crystal  space group  system  theory  result
Cs4MgBi2  Pbca  (100) surface  DFT (r2SCAN)  E_surf 0.2 J m⁻²
tetragonal Pb5Po2Te2  P4/nmm, #129  -  r2SCAN, from the optical spectrum  free-carrier plasma energy 1.89 eV
hexagonal Li2BC  P-6m2, #187  spin-orbit: if heavy  phonons alone in r2SCAN, at 300 K  phonon contribution to the electrical resistivity at 300 K 9.64 micro-ohm cm; conduction-electron mean free path at 300 K calculated with r2SCAN plus any correction for spin-orbit interaction 20.9 nm
monoclinic Ca2Pd2Sn (110) surface  C2/c, #15  -  DFT (r2SCAN)  electron work function 2.4 eV
W2Se3S  P-6m2  -  HSE06+D3  calculated min. direct gap 1.24 eV; volumetric mass density 9.60 g cm⁻³; energy above the convex hull of competing phases 9 meV atom⁻¹
cubic In3TaSe4  I-43m, #217  -  B3LYP  magnetic moment per atom 0.0 μB/atom
tetragonal CsCdBr2Cl  P4/mmm, #123  temperature: 600, bands: hse06, doping: 21  r2SCAN's bands fitted to HSE06's (with spin-orbit coupling)  bandgap of the input band structure (HSE06 with spin-orbit coupling, negative if the bands overlap) 2.10 eV
tetragonal MgBeSi2P4  I-4, #82  -  DFT (r2SCAN)  V/N 19 Å^3/atom